Computed values

Q: What does PBEsol give for cubic Sr3AlO (strontium aluminum oxide) (space group Pm-3m, #221)?
A: The ν (Hill average) is 0.283, the aggregate compressional wave velocity VP is 4.346 km/s, the aggregate shear-wave velocity VS is 2.390 km/s and the Debye temperature ΘD from the average sound velocity is 265.5 K.

Task: estimate the r²SCAN result for monoclinic LuGe (lutetium germanide) (space group P2_1/m, #11).
Answer: D(E) averaged from about 0.4 eV below to about 0.4 eV above EF 0.403 states/eV per atom, shear modulus (VRH average) 60.45 GPa, isotropic Young's modulus in the Voigt–Reuss–Hill (VRH) scheme 148.4 GPa, ν (Hill average) 0.228, aggregate compressional wave velocity VP 4.181 km/s and aggregate shear-wave velocity VS 2.482 km/s